With LAK on r2SCAN geometries, we obtain for an O atom (bonded to 1 In, 2 Ga and 1 Zn; 3.07 Å from the defect) at an O vacancy holding one H (charge +1; as H on metal; the missing O was bonded to 1 In, 1 Ga and 1 Zn; nearest metals Ga at 2.0 Å, In at 2.1 Å, Zn at 2.7 Å, In at 3.1 Å and Ga at 3.4 Å) in a-InGaZnO₄ obtained at a quenching rate of 270 K ps⁻¹ (remark: such values missed their lab check; a learned potential made the glass) a ¹⁷O quadrupole coupling constant (C_Q) of -1.99 MHz. Calculations on an O atom (bonded to 3 In and 1 Zn; to 2 In and 1 Zn without the defect; 3.68 Å from the defect) at interstitial H (charge +1; as a hydroxyl; nearest metals In at 2.6 Å, Zn at 2.6 Å, In at 2.7 Å, In at 2.9 Å and In at 3.0 Å) in amorphous In-Zn-O with In:Zn = 1:1 with LAK on r2SCAN geometries (remark: such values missed their lab check; a learned potential made the glass; includes a lasting rearrangement of the glass) yield a ¹⁷O quadrupole coupling constant (C_Q) of 2.42 MHz. With DFT (r2SCAN), we obtain for an O atom (bonded to 2 In, 1 Ga and 1 Zn; 3.22 Å from the defect) at interstitial H (charge -1; as H on metal; nearest metals Zn at 1.7 Å, In at 2.0 Å, Ga at 2.7 Å, In at 3.2 Å and In at 3.3 Å) in a-InGaZnO (In:Ga:Zn = 2:1:1) (remark: such values missed their lab check; a learned potential made the glass; usually not the lowest form at this charge) a ¹⁷O quadrupole coupling constant (C_Q) of -3.85 MHz and a quadrupolar asymmetry of 0.27. With LAK on r2SCAN geometries, we obtain for an O atom (bonded to 4 In at 2.09 to 2.27 Å) in amorphous In-Ga-O with In:Ga = 1:1 (quenched sample no. 4, free of defects) (remark: such values missed their lab check; a learned potential made the glass) a ¹⁷O quadrupole coupling constant (C_Q) of -2.06 MHz. With LAK on r2SCAN geometries, we obtain for an O atom (bonded to 4 In at 2.19 to 2.28 Å) in amorphous In-Ga-Zn oxide (In:Ga:Zn = 4:2:3) (defect-free, quenched sample 4) (remark: such values missed their lab check; a learned potential made the glass) a ¹⁷O quadrupole coupling constant (C_Q) of -2.29 MHz. Calculations on an O atom (bonded to 3 In; 2.80 Å from the defect) at an O vacancy holding one H (charge -1; as H on metal; the missing O was bonded to 2 In and 2 Zn; nearest metals Zn at 1.8 Å, In at 2.0 Å, Zn at 2.3 Å, In at 2.7 Å and In at 3.7 Å) in amorphous In-Ga-Zn oxide (In:Ga:Zn = 5:1:6) with HSE06 on r2SCAN geometries (remark: such values missed their lab check; a learned potential made the glass; it may ionize in a larger cell; metals trap two of the electrons, and in HSE06 such forms are almost never as stable as charge +1) yield a ¹⁷O quadrupole coupling constant (C_Q) of 4.65 MHz. With HSE06 on r2SCAN geometries, we obtain for an O atom (bonded to 3 In and 1 Ga; 3.28 Å from the defect) at interstitial H (charge -1; as a hydroxyl; nearest metals Ga at 2.4 Å, In at 2.5 Å, Ga at 2.6 Å, In at 2.6 Å and In at 2.7 Å) in amorphous In-Ga-O with In:Ga = 2:1 (remark: such values missed their lab check; a learned potential made the glass; metals trap two of the electrons, and in HSE06 such forms are almost never as stable as charge +1) a ¹⁷O quadrupole coupling constant (C_Q) of -3.93 MHz. With LAK on r2SCAN geometries, we obtain for an O atom (bonded to 1 In, 1 Ga and 2 Zn; 3.96 Å from the defect) at interstitial H (charge -1; as H on metal; nearest metals Zn at 1.7 Å, In at 1.9 Å, Zn at 2.8 Å, Zn at 2.9 Å and Zn at 3.2 Å) in a-InGaZnO (In:Ga:Zn = 1:3:6) (remark: such values missed their lab check; a learned potential made the glass; usually not the lowest form at this charge) a ¹⁷O quadrupole coupling constant (C_Q) of -1.57 MHz. Calculations on an O atom (bonded to 2 In and 2 Zn; 2.94 Å from the defect) at interstitial H (charge -1; as a hydroxyl; nearest metals Zn at 2.3 Å, Zn at 2.5 Å, Zn at 2.6 Å, In at 2.9 Å and Zn at 2.9 Å) in a-InGaZnO (In:Ga:Zn = 1:1:2) with DFT (r2SCAN) (remark: such values missed their lab check; a learned potential made the glass; it may ionize in a larger cell; metals trap two of the electrons, and in HSE06 such forms are almost never as stable as charge +1; includes a lasting rearrangement of the glass) yield a ¹⁷O quadrupole coupling constant (C_Q) of -2.48 MHz and a quadrupolar asymmetry of 0.54. Calculations on an O atom (bonded to 4 In; 2.78 Å from the defect) at an O vacancy (charge +2; the missing O was bonded to 2 In and 1 Ga; nearest metals In at 2.4 Å, In at 2.5 Å, Ga at 3.0 Å, In at 3.2 Å and Ga at 3.4 Å) in amorphous In-Ga-O with In:Ga = 3:1 with HSE06 on r2SCAN geometries (remark: such values missed their lab check; a learned potential made the glass) yield a ¹⁷O quadrupole coupling constant (C_Q) of -3.15 MHz.